Simulation summary

crystal; symmetry; functional; result
InAlS2; I4/mcm; r2SCAN meta-GGA; minimum optical phonon frequency ω_min at the Γ point (imaginary modes negative) 50.63 1/cm
GaZnAu2Mg; P3m1, no. 156; vdW-DF2; formation enthalpy -0.32 eV/atom